According to r2SCAN+U, Cs$_2$O$_2$ in Immm (no spin) has an E$_f$ of -1.22 eV/atom. In the lab, Cs2O2 (Immm) shows a formation enthalpy of -120.5 kcal/mol.
According to r²SCAN, SrIr$_4$In$_2$Ge$_4$ in I$\bar{4}$2m has a mean atomic volume of 19.2 Å^3/atom.
According to r2SCAN+rVV10, In2GeSe in I-42d (remark: no self-trapped carrier was found) has an E$_{ST}$ (hole) of 0.00 eV.
According to RPBE, the (110) surface of Heusler Co$_2$FeGa has a RPBE ΔE$_{ads}$(*H) of -0.63 eV, an E$_{ads}$ of CH$_3$ (RPBE) of 0.57 eV and a RPBE-calculated ΔE$_{ads}$(H) − ΔE$_{ads}$(CH$_3$) of -1.20 eV.
At the HSE level, La$_3$AlO$_6$ in Cmc2$_1$ shows a calculated smallest valence-to-conduction band separation at the same k-point of 5.87 eV.
At the r²SCAN level, CaNi in R$\bar{3}$m shows a shear modulus of 16 GPa and an elastic modulus (E) of 41 GPa.
At the r2SCAN+rVV10 level, BaSrPrNbO$_6$ in P$\bar{1}$ (remark: 4f moments left out) shows a net magnetic moment μ of 0.00 μ_B/atom.
At the r²SCAN level, FeTiTaO$_6$ in P4$_2$nm shows a mean atomic volume of 10.9 Å^3/atom.
At the r²SCAN level, the (20-1) surface of La16RuO16Se3S8 in Cm shows a surface energy γ of 0.80 J/m².
According to r²SCAN, TaRh$_4$Al$_5$ in P4/mmm has a bulk modulus B of 202 GPa.
According to r²SCAN, MnCoNiSn in P4/nmm has a shear modulus of 73 GPa and an elastic modulus (E) of 190 GPa.
At the RPBE level, the (001) surface of U2NiC3 in Pnma (remark: on (001), next to Ni and U) shows a DFT-RPBE energy of side-by-side H$_2$ dissociation products of -0.74 eV.
According to G0W0@r2SCAN, MgZn4Te5 in I-4 (against: ZnTe) has a calculated E$_g$ (G0W0) of 2.85 eV.
At the r²SCAN level, interstitial F in ScZr$_3$O in Pm$\bar{3}$m shows a F binding energy (one added atom) of 4.16 eV, a volume occupied by a single inserted F atom of 5.7 Å3 and a change in total cell magnetisation on addition of one fluorine atom of 0.00 μB.
At the r²SCAN level, Ca$_{11}$Cd(O$_2$)$_6$F$_{12}$ in P1 shows a volumetric mass density of 3.45 g/cm3, an E$_{compound}$ − E$_{competing}$ phases of 37 meV per atom and an E$_{coh}$ per atom of 4.96 eV/atom.
According to r²SCAN, the (31$\bar{1}$) surface of YZr$_3$N$_4$ in C2/m has a surface energy γ of 1.47 J/m².
According to r²SCAN, Ca3Ga2Ge3 in Pnma has an E$_f$ of -0.63 eV/atom.
According to HSE, hexagonal ErInO$_3$ (remark: 4f levels left out) has a calculated smallest valence-to-conduction band separation at the same k-point of 3.74 eV.
At the r²SCAN level, PbHf(BO$_3$)$_2$ in R$\bar{3}$ shows a mean atomic volume of 12.3 Å^3/atom.
According to G0W0@r2SCAN, Ca$_4$TiN$_4$ in P$\bar{1}$ has a calculated spin-orbit-corrected G0W0 minimum direct gap of 2.78 eV and a calculated offset of the smallest direct gap above the band gap in G0W0 with SOC of 0.15 eV.
At the r2SCANh level, ScSbTe3 in R3m shows a calculated smallest valence-to-conduction band separation at the same k-point of 1.20 eV, a calculated electronic band gap E$_g$ with SOC included of 0.63 eV, a volumetric mass density of 5.71 g/cm3 and an E$_{compound}$ − E$_{competing}$ phases of 18 meV per atom.
At the r²SCAN level, Ag8Al7MoO16 in P-3m1 shows an E$_f$ of -2.03 eV/atom.
At the r²SCAN level, Y$_4$N$_3$ in C2/m shows a bulk modulus B of 124 GPa.
According to r²SCAN, the (102) surface of TaMnPt$_2$ in P4/mmm has a work function of 4.76 eV.